Calculated properties

HSE06-D3(BJ)//r2SCAN+rVV10 predicts that the etch reaction ZnCl2(s) + 2 Htfac(g) → Zn(tfac)2(g) + 2 HCl(g) (tfac = trifluoroacetylacetonate) of bulk crystalline ZnCl$_2$ (Pna21) (remark: only r2SCAN+rVV10 has a lab check's verdict) has a ΔE$_{rxn}$ per atom removed (overall reaction) of 1.90 eV.

rev-vdW-DF2//r2SCAN+rVV10 gives the reaction Ag* + Cl* + CO(g) → Ag vacancy + AgCl(CO)(g) at a top Ag atom (originally bonded to 4 Cl) on AgCl(100) surface (in-plane supercell area: 1.81 nm2) (remark: not checked against measurements; the whole slab distorted, so it may not be the real surface) a ΔE$_{rxn}$ per atom removed (overall reaction) of 0.99 eV.

rev-vdW-DF2//r2SCAN+rVV10 gives the reaction Cd* + 2 F* + 2 CO(g) → Cd vacancy + CdF2(CO)2(g) at a top Cd atom (originally bonded to 7 F) on CdF$_2$(111) surface (in-plane supercell area: 1.50 nm2) (remark: not checked against measurements) a ΔE$_{rxn}$ per atom removed (overall reaction) of 3.43 eV.

r2SCAN+rVV10 predicts that the etch reaction CuBr(s) + 2 CO(g) → CuBr(CO)2(g) of bulk CuBr (F-43m) has a ΔE$_{rxn}$ per atom removed (overall reaction) of -0.24 eV.

r2SCAN+rVV10 predicts that the reaction Mg* + 2 Cl* + CH3COOH(g) → Mg vacancy + MgCl(CH3COO)(g) + HCl(g) at a top Mg atom (originally bonded to 5 Cl) on MgCl$_2$(10-14) surface (in-plane supercell area: 1.56 nm2) (remark: this method missed its lab check on which materials etch) has a ΔE$_{rxn}$ per atom removed (overall reaction) of 3.11 eV.

r2SCAN+rVV10 predicts that the etch reaction CuCl2(s) + CH3COOH(g) → CuCl(CH3COO)(g) + HCl(g) of bulk CuCl2 (C2/m) has a ΔE$_{rxn}$ per atom removed (overall reaction) of 1.95 eV.

HSE06-D3(BJ)//r2SCAN+rVV10 gives the etch reaction CrF3(s) + 2 Hacac(g) → CrF(acac)2(g) + 2 HF(g) of bulk crystalline CrF$_3$ (R-3c) (remark: only r2SCAN+rVV10 has a lab check's verdict) a ΔE$_{rxn}$ per atom removed (overall reaction) of 1.87 eV.

r2SCAN+rVV10 predicts that the reaction Al* + 3 F* + 3 HCOOH(g) → Al vacancy + Al(HCOO)3(g) + 3 HF(g) at a top Al atom (originally bonded to 6 F) on α-AlF3(01-12) at its sixfold site (1.92 nm² cell) (remark: this method missed its lab check on which materials etch) has a ΔE$_{rxn}$ per atom removed (overall reaction) of 5.55 eV.